{"formula": "KNb2PS10", "sg": "Pca21", "xc": "r2SCAN+rVV10 shifted to the HSE06 gap", "na(589 nm)": 2.83, "refractive index for 589 nm light polarised parallel to the b-axis": 2.57, "refractive index nc at 589 nm": 2.46}